DFT results

Compound & Space group & Functional & Result \\
\hline
Ba2SrAs2O8 & R-3m & PET-MAD-S 1.6+D3(BJ) (machine-learned potential) & elastic constant C44 39.00 GPa; Poisson's ratio (Hill average) 0.296; longitudinal speed of sound in a polycrystal 5.045 km/s; transverse speed of sound in a polycrystal 2.715 km/s; elastic Debye temperature 365.1 K \\
AgLaTe & P4/nmm, No. 129 & PET-OMat-S (machine-learned potential) & elastic constant C44 7.93 GPa; Poisson's ratio (Hill average) 0.369 \\
LuAuO2 & P63/mmc & MACE-MPA-0 (machine-learned potential) & elastic constant C44 22.13 GPa; Poisson's ratio (Hill average) 0.354 \\
Sn2Ag2LaSr & P-3m1, No. 164 & SevenNet-l3i5 (machine-learned potential) & elastic constant C44 15.53 GPa; Poisson's ratio (Hill average) 0.321; longitudinal speed of sound in a polycrystal 3.247 km/s; transverse speed of sound in a polycrystal 1.666 km/s; elastic Debye temperature 182.5 K \\